Calculated properties

Formula; Case; Functional; Remark; Energy of the vertical +1 → +2 charge transition level measured from the valence band edge of amorphous In3GaZn2O8 [eV]; Reorganisation energy released in charge state +2 after vertical charge transition from +1 [eV]; ΔQ between the relaxed geometries of charge states +2 and +1 [amu^½ Å]
substitutional N on an O site near the amorphous Al2O3/amorphous In3GaZn2O8 interface; z = 6.9 Å into a-In3GaZn2O8 (z = 0 at interface 1), bonding neighbors: 1 Ga, 1 In, 2 Zn; HSE06; "one site in one model; a metastable level; the glass itself may hold the carrier; includes a wider rearrangement of the stack; not converged with the cell's size; this method missed its lab check; includes rebonding"; 0.12; 1.82; 17.7